Calculated properties

sodium selenate (Na₂SeO₄) (space group Fddd, orthorhombic)
functional: SevenNet-l3i5 (machine-learned potential)
enthalpy of formation: -1.36 eV/atom
lab value: formation enthalpy -254 kcal/mol (291 K)